LDA predicts that polar orthorhombic (Pca21) ZrO2 with La on 6.25% of the cation sites and compensating vacancies on 1.56% of the O sites ((111) film at -1% biaxial strain, one quasi-random Zr30La2O63 cell, uniform polarization reversal with the polar and spacer layers swapping roles) (remark: the same calculation in r2SCAN+rVV10 missed its lab check; real films switch at far lower fields) has an intrinsic coercive field from the path's steepest slope (forward) of 5.4 MV/cm and an intrinsic coercive field from the path's steepest slope (backward) of 3.0 MV/cm.
PBEsol gives perovskite SrZrO3 with 1 Zn for Zr and 2 Ta for Zr in 8 formula units (lowest arrangement found, stress-free, space group P-1, pseudocubic axes a ≤ b ≤ c) (remark: the same calculation in PBEsol on the r2SCAN+rVV10 structure missed its lab check) an optical permittivity along a of 4.71, an optical permittivity along b of 4.69 and an optical permittivity along c of 4.70.
binary-encounter-Bethe (BEB) theory on G0W0 levels//ωB97X-D3(BJ) predicts that gaseous Bi(NH2)2 (name: diamidobismuth) (remark: not checked against measurements) has an electron energy at the peak of the ionization cross section of 64 eV.
r2SCAN on HSE06 geometries predicts that an O–Mo defect pair (O_i–Mo_In) in bixbyite In2O3 (charge 0, spin 1/2, on the In site with 6 O at a mean 2.19 Å, about C1 symmetry, nucleus: O with 1 Mo at 1.80 Å and 2 In at 2.21 to 2.30 Å, part of the defect, 1.8 Å from the atom with the most spin) has a quadrupole coupling eQVzz/h of ¹⁷O of 3.64 MHz and a net spin on the atom (in its Voronoi cell) of -0.022 electrons.
HSE06 predicts that an Os dopant on a Ti site (Os_Ti) in rutile O2Ti [P4_2/mnm] (charge +1, spin 3/2, about D2h symmetry, nucleus: O with 3 Ti at 1.89 to 2.01 Å, 4.61 Å from the atom with the most spin, mean of 4 alike) has an isotropic ¹⁷O hyperfine coupling a of -0.25 MHz, an axial ¹⁷O hyperfine coupling b (A∥ = a + 2b) of -0.20 MHz, a net spin on the atom (in its Voronoi cell) of 0.002 electrons and a net p spin on the atom (in its PAW sphere) of 0.002 electrons.
rev-vdW-DF2 predicts that an ordered monolayer of the thiol C10H5F17S (R-SH → RS* + ½ H2, R = 1H,1H,2H,2H-perfluorodecyl) on unmodified copper (110) (2-molecule cell, 3.72 molecules/nm²) (remark: this kind of calculation missed its lab check; without the metal adatoms that real thiolates bind; such tilts were far too large) has a mean tilt of the tails from the surface normal of 25.5 degrees.
r2SCAN+rVV10 gives C2H4 on α-cristobalite SiO2(101) with 4.9 F/nm² (undissociated, 0.61 molecules/nm²) (remark: not checked against measurements) an adsorption energy (negative if bound) of -0.26 eV.
harmonic transition-state theory on optB88-vdW//rev-vdW-DF2 gives dissociation of adsorbed AlClF2 into AlF2* and Cl* on Al-terminated ZrAl3(110) (D0₂₃ structure) (remark: the same calculation in rev-vdW-DF2 missed its lab check on barriers) a log10 of the forward rate constant in s⁻¹ (200 °C) of 9.6, a log10 of the forward rate constant in s⁻¹ (300 °C) of 10.2, a log10 of the forward rate constant in s⁻¹ (400 °C) of 10.6, a log10 of the backward rate constant in s⁻¹ (300 °C, per site at unit coverages) of 11.5 and a log10 of the reaction probability per collision from the gas (300 °C) of 0.0.
PBEsol on HSE06 geometries predicts that a Cu–Zr defect pair (Cu_i–Zr_Hf) in baddeleyite-type HfO2 (charge 0, spin 1/2, about C1 symmetry, nucleus: Cu with 3 O at 1.95 to 2.19 Å, 1 Zr at 2.55 Å and 3 Hf at 2.63 to 2.74 Å, part of the defect, 2.55 Å from the atom with the most spin) (remark: this charge is never the stable one) has a net spin on the atom (in its Voronoi cell) of 0.240 electrons.
HSE06 predicts that an Y–N defect pair (Y_Zr–N_O) in m-O2Zr (charge +3, spin 1/2, on the O site with 3 Zr at a mean 2.09 Å, about C1 symmetry, nucleus: Zr with 7 O at 2.02 to 2.35 Å, 3.15 Å from the atom with the most spin) (remark: the isotropic part is numerically unsure by about 3 MHz; the isotropic part lacks core polarization) has a principal ⁹¹Zr hyperfine value (smallest in size) of -11.8 MHz, a principal ⁹¹Zr hyperfine value (middle in size) of -12.1 MHz and a principal ⁹¹Zr hyperfine value (largest in size) of -18.6 MHz.
DD-RSH-CAM predicts that a Fe dopant on a Be site (Fe_Be) in alpha-BeO (remark: a further charge may be stable; this method missed its lab check) has a lowest stable charge of -4 e.
PBEsol ΔSCF on r2SCAN+rVV10 geometries gives a C atom (in a molecule with no bond to the surface; bonded to 3 C and Hf; one of 2 alike) of intact adsorbed Hf(MeCp)2Me(OMe) on β-Si3N4(0001) with 6.0 NH2 and 6.0 NH per nm² (coverage 0.67 per nm²) (remark: its lab check passed, but had no case like this) a core-level C 1s binding energy (from the vacuum level of the adsorbate-free surface, calibrated to one measured line) of 289.08 eV.
PBEsol predicts that the band of the antisymmetric C-H stretch of CH3 bonded to Si (6 modes per cell) at the reacting site after the step O-H* + SiMe3(NMe2) → O-SiMe3* + HNMe2 on a-InGaZnO4 (6.9 OH/nm²) (1.2 nm² per periodic cell) (remark: one small patch, and a learned potential made the glass; the product may have lower forms) has a mean length of the stretching bonds of 1.105 Å.
r2SCAN ΔSCF on HSE06 geometries gives an added P atom (bonded to 3 Si at 2.17 to 2.19 Å; 0.3 Å into the 4H-SiC from the interface at the C face (000-1) of 4H-SiC) at a C dangling bond (backed by three Si) with P in place of the C (charge 0; 0.3 Å into the 4H-SiC from the interface at the C face (000-1) of 4H-SiC) in a stack of SiO2 on the polar faces of 4H-SiC (remark: atoms' shifts narrowly missed their lab check; one small model of the interface) a core-level P 2p3/2 binding energy (from the valence band maximum of 4H-SiC, calibrated to one measured line) of 127.24 eV.
rev-vdW-DF2//r2SCAN+rVV10 gives the reaction NH2(g) + H* → NH3(g) (abstraction by a radical) at a surface N atom on H-covered (000-1) surface of InN (θ_H = 0.75 ML, cell area 1.30 nm²) (remark: r2SCAN+rVV10 missed its lab check on barriers; the barrier may be largely the molecule's release from another site) an activation barrier (from the adsorbed state) of 0.48 eV, a transition-state energy (relative to the separated reactants) of -0.25 eV and a reverse barrier (from the adsorbed products) of 0.41 eV.
rev-vdW-DF2 gives adsorbed SiH3SiH2 on Ru(0001) bearing 1.3 preadsorbed 1,1,1,5,5,5-hexafluoroacetylacetonate (hfac) groups per nm² (1.59 nm² cell, hfac: hexafluoroacetylacetonate) (remark: a bond is so stretched that an adsorbate may be little more than its pieces; an adsorbed state may be short-lived) a shortest bond from adsorbate Si to surface Ru of 2.33 Å, a shortest bond from adsorbate H to surface Ru of 1.68 Å, a longest Si-H bond length within the adsorbate of 1.84 Å and a Si-Si bond length within the adsorbate of 2.88 Å.